First-principles data

With a learned potential, on slabs that it relaxed and DFT didn't, we obtain for CdB₁₄As₄P₁₂ in P4̄2m a mean surface energy of the equilibrium shape, from slabs that a learned potential relaxed and DFT didn't of 1.50 J/m², a share of the equilibrium shape on its main form of face, from slabs that a learned potential relaxed and DFT didn't of 46 %, a flatness of the equilibrium shape, from slabs that a learned potential relaxed and DFT didn't of 1.91, an elongation of the equilibrium shape, from slabs that a learned potential relaxed and DFT didn't of 1 and a sphericity of the equilibrium shape, from slabs that a learned potential relaxed and DFT didn't of 0.85.